{"formula": "amorphous InGaZnO4 of low density (4.75 g/cm³)", "case": "In atom (neighbours O at 2.02, 2.06, 2.06 and 2.11 Å; nearest metal Zn at 3.26 Å; 4.72 Å from the defect) at an O vacancy holding one H (charge 0; as H on metal; the missing O was bonded to 2 In and 1 Ga; nearest metals Ga at 1.8 Å, In at 2.2 Å, In at 2.4 Å, Ga at 3.3 Å and Zn at 3.3 Å)", "xc": "HSE06 on r2SCAN geometries", "remark": "not checked against measurements; a learned potential made the glass; it may ionize in a larger cell; this method's Ga and In couplings were 30 to 70% too small in two measured radicals; the isotropic part lacks core polarization; this form is never the stable one in HSE06", "isotropic hyperfine constant A_iso of ¹¹⁵In [MHz]": 214, "smallest-magnitude principal value of the ¹¹⁵In hyperfine tensor [MHz]": 210, "¹¹⁵In A-tensor principal value (middle by absolute value) [MHz]": 210, "¹¹⁵In A-tensor principal value (largest by absolute value) [MHz]": 223}
{"formula": "a-In–Ga–Zn–O with cation ratio In:Ga:Zn = 5:1:6", "case": "In atom (neighbours O at 2.01, 2.08, 2.18, 2.23 and 2.24 Å; nearest metal Zn at 2.93 Å; 5.02 Å from the defect) at an O vacancy (charge +1; the missing O was bonded to 1 In, 1 Ga and 2 Zn; nearest metals Zn at 1.8 Å, Zn at 1.8 Å, In at 2.6 Å, Ga at 2.9 Å and Zn at 3.5 Å)", "xc": "HSE06 on r2SCAN geometries", "remark": "not checked against measurements; a learned potential made the glass; it may ionize in a larger cell; this method's Ga and In couplings were 30 to 70% too small in two measured radicals; the isotropic part lacks core polarization; this form is never the stable one in HSE06", "isotropic hyperfine constant A_iso of ¹¹⁵In [MHz]": 77.6, "smallest-magnitude principal value of the ¹¹⁵In hyperfine tensor [MHz]": 74.7, "¹¹⁵In A-tensor principal value (middle by absolute value) [MHz]": 74.7, "¹¹⁵In A-tensor principal value (largest by absolute value) [MHz]": 83.5}
{"formula": "a-In–Ga–Zn–O with cation ratio In:Ga:Zn = 1:1:2", "case": "In atom (neighbours O at 2.05, 2.09, 2.14 and 2.21 Å; nearest metal In at 3.06 Å; 2.27 Å from the defect) at an O vacancy (charge +1; the missing O was bonded to 2 In and 2 Zn; nearest metals Zn at 2.0 Å, In at 2.1 Å, In at 2.3 Å, Zn at 2.5 Å and In at 3.2 Å)", "xc": "LAK on r2SCAN geometries", "remark": "not checked against measurements; a learned potential made the glass; the isotropic part lacks core polarization; this form is never the stable one in HSE06", "isotropic hyperfine constant A_iso of ¹¹⁵In [MHz]": 613, "smallest-magnitude principal value of the ¹¹⁵In hyperfine tensor [MHz]": 594, "¹¹⁵In A-tensor principal value (middle by absolute value) [MHz]": 599, "¹¹⁵In A-tensor principal value (largest by absolute value) [MHz]": 646}
{"formula": "amorphous In-Zn-O with In:Zn = 2:1", "case": "metal with the most spin at an O vacancy (charge +1)", "xc": "LAK on r2SCAN geometries", "remark": "not checked against measurements; a learned potential made the glass; the isotropic part lacks core polarization; such forms are almost never the stable ones; most sites may ionize in a larger cell; some sites aren't minima in HSE06", "isotropic ¹¹⁵In hyperfine coupling (mean over 11 sites where that is In) [MHz]": 3544, "¹¹⁵In isotropic hyperfine constant A_iso (lowest of the 11 sites at which that atom is In) [MHz]": 2076, "maximum ¹¹⁵In a_iso across the 11 sites where that metal is indium [MHz]": 4408, "scatter (1σ) of the isotropic ¹¹⁵In hyperfine coupling (over 11 sites where that is In) [MHz]": 877, "isotropic ¹¹⁵In hyperfine coupling (mean over the 4 sites where it's bonded to 3 O) [MHz]": 4142, "isotropic ¹¹⁵In hyperfine coupling (mean over the 7 sites where it's bonded to 4 O) [MHz]": 3202}
{"formula": "a-In–Ga–Zn–O with cation ratio In:Ga:Zn = 4:2:3", "case": "In atom (neighbours O at 2.14, 2.16, 2.17, 2.21, 2.24 and 2.33 Å; nearest metal Zn at 3.15 Å; 2.84 Å from the defect) at interstitial H (charge 0; as H on metal; nearest metals Zn at 1.8 Å, Ga at 2.6 Å, Zn at 2.8 Å, In at 2.8 Å and In at 3.1 Å)", "xc": "LAK on r2SCAN geometries", "remark": "a learned potential made the glass; the structure isn't a minimum in HSE06; the isotropic part lacks core polarization; this form is never the stable one in HSE06", "isotropic hyperfine constant A_iso of ¹¹⁵In [MHz]": -50.7, "smallest-magnitude principal value of the ¹¹⁵In hyperfine tensor [MHz]": -49.3, "¹¹⁵In A-tensor principal value (middle by absolute value) [MHz]": -51.0, "¹¹⁵In A-tensor principal value (largest by absolute value) [MHz]": -52.0}
{"formula": "amorphous In-Ga-O with In:Ga = 1:1", "case": "In atom (neighbours O at 2.09, 2.11, 2.11, 2.19 and 2.34 Å; nearest metal In at 3.05 Å; 2.17 Å from the defect) at an O vacancy (charge +1; the missing O was bonded to 2 In and 1 Ga; nearest metals Ga at 2.0 Å, In at 2.1 Å, In at 2.2 Å, Ga at 3.7 Å and In at 3.7 Å)", "xc": "HSE06 on r2SCAN geometries", "remark": "not checked against measurements; a learned potential made the glass; this method's Ga and In couplings were 30 to 70% too small in two measured radicals; the isotropic part lacks core polarization; this form is never the stable one in HSE06", "isotropic hyperfine constant A_iso of ¹¹⁵In [MHz]": 549, "smallest-magnitude principal value of the ¹¹⁵In hyperfine tensor [MHz]": 526, "¹¹⁵In A-tensor principal value (middle by absolute value) [MHz]": 527, "¹¹⁵In A-tensor principal value (largest by absolute value) [MHz]": 593}
{"formula": "amorphous In-Ga-Zn oxide (In:Ga:Zn = 3:2:1)", "case": "In atom (neighbours O at 2.11, 2.16, 2.17, 2.18 and 2.21 Å; H at 2.00 Å; nearest metal Ga at 3.06 Å; 1.97 Å from the defect) at an O vacancy holding one H (charge 0; as H on metal; the missing O was bonded to 2 In and 1 Ga; nearest metals Ga at 1.9 Å, In at 2.0 Å, In at 2.3 Å, Ga at 3.3 Å and Zn at 3.4 Å)", "xc": "r2SCAN", "remark": "not checked against measurements; a learned potential made the glass; it may ionize in a larger cell; this method's Ga and In couplings were 30 to 70% too small in two measured radicals; the isotropic part lacks core polarization; this form is never the stable one in HSE06", "isotropic hyperfine constant A_iso of ¹¹⁵In [MHz]": 219, "smallest-magnitude principal value of the ¹¹⁵In hyperfine tensor [MHz]": 204, "¹¹⁵In A-tensor principal value (middle by absolute value) [MHz]": 206, "¹¹⁵In A-tensor principal value (largest by absolute value) [MHz]": 247}
{"formula": "a-In–Ga–Zn–O with cation ratio In:Ga:Zn = 3:1:2", "case": "In atom (neighbours O at 2.10, 2.11, 2.14, 2.19 and 2.33 Å; nearest metal Zn at 2.90 Å; 1.91 Å from the defect) at an O vacancy (charge +1; the missing O was bonded to 2 In, 1 Ga and 1 Zn; nearest metals In at 1.7 Å, In at 1.9 Å, Ga at 2.2 Å, Zn at 3.0 Å and Ga at 3.4 Å)", "xc": "r2SCAN", "remark": "not checked against measurements; a learned potential made the glass; it may ionize in a larger cell; this method's Ga and In couplings were 30 to 70% too small in two measured radicals; the isotropic part lacks core polarization; this form is never the stable one in HSE06", "isotropic hyperfine constant A_iso of ¹¹⁵In [MHz]": 936, "smallest-magnitude principal value of the ¹¹⁵In hyperfine tensor [MHz]": 892, "¹¹⁵In A-tensor principal value (middle by absolute value) [MHz]": 894, "¹¹⁵In A-tensor principal value (largest by absolute value) [MHz]": 1023}
{"formula": "a-In–Ga–Zn–O with cation ratio In:Ga:Zn = 1:3:6", "case": "In atom (neighbours O at 2.06, 2.14, 2.16, 2.18 and 2.25 Å; nearest metal Zn at 3.04 Å; 5.19 Å from the defect) at an O vacancy holding one H (charge 0; as H on metal; the missing O was bonded to 1 Ga and 3 Zn; nearest metals Zn at 1.6 Å, Zn at 1.7 Å, Zn at 1.8 Å, Zn at 3.5 Å and Zn at 3.5 Å)", "xc": "HSE06 on r2SCAN geometries", "remark": "not checked against measurements; a learned potential made the glass; this method's Ga and In couplings were 30 to 70% too small in two measured radicals; the isotropic part lacks core polarization; this form is never the stable one in HSE06", "isotropic hyperfine constant A_iso of ¹¹⁵In [MHz]": 36.8, "smallest-magnitude principal value of the ¹¹⁵In hyperfine tensor [MHz]": 34.8, "¹¹⁵In A-tensor principal value (middle by absolute value) [MHz]": 35.2, "¹¹⁵In A-tensor principal value (largest by absolute value) [MHz]": 40.5}
{"formula": "a-In–Ga–Zn–O with cation ratio In:Ga:Zn = 3:1:1", "case": "In atom (neighbours O at 2.07, 2.14, 2.14, 2.21 and 2.27 Å; nearest metal Ga at 2.98 Å; 2.26 Å from the defect) at an O vacancy (charge +1; the missing O was bonded to 3 In and 1 Zn; nearest metals In at 2.1 Å, In at 2.3 Å, Zn at 2.6 Å, In at 2.7 Å and Zn at 2.9 Å)", "xc": "HSE06 on r2SCAN geometries", "remark": "not checked against measurements; a learned potential made the glass; it may ionize in a larger cell; this method's Ga and In couplings were 30 to 70% too small in two measured radicals; the isotropic part lacks core polarization; this form is never the stable one in HSE06", "isotropic hyperfine constant A_iso of ¹¹⁵In [MHz]": 1149, "smallest-magnitude principal value of the ¹¹⁵In hyperfine tensor [MHz]": 1125, "¹¹⁵In A-tensor principal value (middle by absolute value) [MHz]": 1127, "¹¹⁵In A-tensor principal value (largest by absolute value) [MHz]": 1196}
{"formula": "a-In–Ga–Zn–O with cation ratio In:Ga:Zn = 2:1:3", "case": "In atom (neighbours O at 2.11, 2.12, 2.13, 2.13, 2.33 and 2.35 Å; nearest metal Ga at 3.06 Å; 3.94 Å from the defect) at interstitial H (charge 0; as H on metal; nearest metals Zn at 1.6 Å, Zn at 1.7 Å, Zn at 1.9 Å, Zn at 3.2 Å and Zn at 3.2 Å)", "xc": "r2SCAN", "remark": "a learned potential made the glass; the structure isn't a minimum in HSE06; this method's Ga and In couplings were 30 to 70% too small in two measured radicals; the isotropic part lacks core polarization; this form is never the stable one in HSE06", "isotropic hyperfine constant A_iso of ¹¹⁵In [MHz]": -78.0, "smallest-magnitude principal value of the ¹¹⁵In hyperfine tensor [MHz]": -70.0, "¹¹⁵In A-tensor principal value (middle by absolute value) [MHz]": -81.0, "¹¹⁵In A-tensor principal value (largest by absolute value) [MHz]": -83.0}
{"formula": "amorphous In-Ga-Zn oxide (In:Ga:Zn = 2:1:2)", "case": "In atom (neighbours O at 2.10, 2.11, 2.17, 2.24 and 2.25 Å; nearest metal In at 3.10 Å; 3.14 Å from the defect) at an O vacancy (charge +1; the missing O was bonded to 2 Ga and 1 Zn; nearest metals Ga at 1.7 Å, Zn at 2.0 Å, Ga at 2.3 Å, Zn at 3.0 Å and In at 3.1 Å)", "xc": "r2SCAN", "remark": "not checked against measurements; a learned potential made the glass; it may ionize in a larger cell; this method's Ga and In couplings were 30 to 70% too small in two measured radicals; the isotropic part lacks core polarization; this form is never the stable one in HSE06", "isotropic hyperfine constant A_iso of ¹¹⁵In [MHz]": 101, "smallest-magnitude principal value of the ¹¹⁵In hyperfine tensor [MHz]": 101, "¹¹⁵In A-tensor principal value (middle by absolute value) [MHz]": 101, "¹¹⁵In A-tensor principal value (largest by absolute value) [MHz]": 102}
{"formula": "a-In–Ga–Zn–O with cation ratio In:Ga:Zn = 1:2:1", "case": "In atom (neighbours O at 2.08, 2.10, 2.15, 2.16 and 2.18 Å; nearest metal In at 3.04 Å; 2.23 Å from the defect) at an O vacancy (charge +1; the missing O was bonded to 2 In, 1 Ga and 1 Zn; nearest metals Zn at 2.1 Å, In at 2.2 Å, In at 2.3 Å, Ga at 2.5 Å and In at 3.3 Å)", "xc": "LAK on r2SCAN geometries", "remark": "not checked against measurements; a learned potential made the glass; the isotropic part lacks core polarization; this form is never the stable one in HSE06", "isotropic hyperfine constant A_iso of ¹¹⁵In [MHz]": 220, "smallest-magnitude principal value of the ¹¹⁵In hyperfine tensor [MHz]": 208, "¹¹⁵In A-tensor principal value (middle by absolute value) [MHz]": 211, "¹¹⁵In A-tensor principal value (largest by absolute value) [MHz]": 242}
{"formula": "amorphous In-Zn-O with In:Zn = 1:3", "case": "In atom (neighbours O at 2.02, 2.08, 2.10 and 2.12 Å; nearest metal Zn at 2.88 Å; 2.63 Å from the defect) at an O vacancy (charge +1; the missing O was bonded to 1 In and 3 Zn; nearest metals Zn at 1.9 Å, Zn at 1.9 Å, Zn at 2.5 Å, In at 2.6 Å and In at 3.3 Å)", "xc": "LAK on r2SCAN geometries", "remark": "not checked against measurements; a learned potential made the glass; it may ionize in a larger cell; the isotropic part lacks core polarization; this form is never the stable one in HSE06", "isotropic hyperfine constant A_iso of ¹¹⁵In [MHz]": 54.0, "smallest-magnitude principal value of the ¹¹⁵In hyperfine tensor [MHz]": 53.0, "¹¹⁵In A-tensor principal value (middle by absolute value) [MHz]": 53.0, "¹¹⁵In A-tensor principal value (largest by absolute value) [MHz]": 56.0}
{"formula": "a-In–Ga–Zn–O with cation ratio In:Ga:Zn = 4:1:1", "case": "In atom (neighbours O at 2.01, 2.12, 2.16, 2.16 and 2.21 Å; nearest metal In at 3.08 Å; 3.91 Å from the defect) at an O vacancy (charge +1; the missing O was bonded to 3 In and 1 Zn; nearest metals In at 2.2 Å, In at 2.3 Å, Zn at 2.6 Å, In at 2.6 Å and Ga at 3.3 Å)", "xc": "r2SCAN", "remark": "not checked against measurements; a learned potential made the glass; it may ionize in a larger cell; this method's Ga and In couplings were 30 to 70% too small in two measured radicals; the isotropic part lacks core polarization; this form is never the stable one in HSE06", "isotropic hyperfine constant A_iso of ¹¹⁵In [MHz]": 203, "smallest-magnitude principal value of the ¹¹⁵In hyperfine tensor [MHz]": 201, "¹¹⁵In A-tensor principal value (middle by absolute value) [MHz]": 202, "¹¹⁵In A-tensor principal value (largest by absolute value) [MHz]": 207}
{"formula": "amorphous In-Ga-O with In:Ga = 1:2", "case": "In atom (neighbours O at 2.04, 2.13, 2.14, 2.23 and 2.23 Å; nearest metal Ga at 2.95 Å; 4.39 Å from the defect) at an O vacancy (charge +1; the missing O was bonded to 1 In and 2 Ga; nearest metals Ga at 1.8 Å, Ga at 1.9 Å, In at 2.0 Å, Ga at 3.0 Å and Ga at 3.3 Å)", "xc": "r2SCAN", "remark": "not checked against measurements; a learned potential made the glass; this method's Ga and In couplings were 30 to 70% too small in two measured radicals; the isotropic part lacks core polarization; this form is never the stable one in HSE06", "isotropic hyperfine constant A_iso of ¹¹⁵In [MHz]": 172, "smallest-magnitude principal value of the ¹¹⁵In hyperfine tensor [MHz]": 171, "¹¹⁵In A-tensor principal value (middle by absolute value) [MHz]": 171, "¹¹⁵In A-tensor principal value (largest by absolute value) [MHz]": 176}
{"formula": "a-In–Ga–Zn–O with cation ratio In:Ga:Zn = 2:1:1", "case": "In atom (neighbours O at 2.11, 2.15, 2.16, 2.18, 2.23 and 2.33 Å; nearest metal In at 3.07 Å; 3.88 Å from the defect) at an O vacancy (charge +1; the missing O was bonded to 2 In and 2 Zn; nearest metals In at 2.1 Å, Zn at 2.2 Å, In at 2.3 Å, Zn at 2.5 Å and Zn at 3.5 Å)", "xc": "LAK on r2SCAN geometries", "remark": "not checked against measurements; a learned potential made the glass; it may ionize in a larger cell; the isotropic part lacks core polarization; this form is never the stable one in HSE06", "isotropic hyperfine constant A_iso of ¹¹⁵In [MHz]": 48.9, "smallest-magnitude principal value of the ¹¹⁵In hyperfine tensor [MHz]": 48.6, "¹¹⁵In A-tensor principal value (middle by absolute value) [MHz]": 48.9, "¹¹⁵In A-tensor principal value (largest by absolute value) [MHz]": 49.2}
{"formula": "amorphous In-Zn-O with In:Zn = 1:2", "case": "In atom (neighbours O at 2.09, 2.13, 2.16, 2.20 and 2.21 Å; nearest metal Zn at 3.14 Å; 2.42 Å from the defect) at an O vacancy (charge +1; the missing O was bonded to 3 In and 2 Zn; nearest metals Zn at 1.8 Å, In at 2.2 Å, In at 2.4 Å, Zn at 2.5 Å and In at 2.7 Å)", "xc": "r2SCAN", "remark": "not checked against measurements; a learned potential made the glass; it may ionize in a larger cell; this method's Ga and In couplings were 30 to 70% too small in two measured radicals; the isotropic part lacks core polarization; this form is never the stable one in HSE06", "isotropic hyperfine constant A_iso of ¹¹⁵In [MHz]": 85.0, "smallest-magnitude principal value of the ¹¹⁵In hyperfine tensor [MHz]": 81.0, "¹¹⁵In A-tensor principal value (middle by absolute value) [MHz]": 82.0, "¹¹⁵In A-tensor principal value (largest by absolute value) [MHz]": 91.0}